DFT results

Crystal, Space group, Case, Functional, Result
tetragonal Na2HI, "P4/mmm, no. 123", -, HSE06+BSE, median energy of optical excitations 4.571 eV
monoclinic ruthenium tetraoxide (RuO4), "C2/c, no. 15", uniaxially strained by -1.5% along [100], rev-vdW-DF2, "median energy of optical excitations 4.290 eV; strain energy 0.339 meV per atom; uniaxial stress (+ tensile, − compressive) -0.403 GPa"
beta-gallium monoselenide, -, "ε = +1% along [0001], all other strain components zero", rev-vdW-DF2, "median energy of optical excitations 4.317 eV; strain energy 0.114 meV per atom; uniaxial stress (+ tensile, − compressive) 0.313 GPa"
monoclinic Ca2ZrPbO6, "P2_1/c, no. 14", -, r2SCAN, median energy of optical excitations 7.789 eV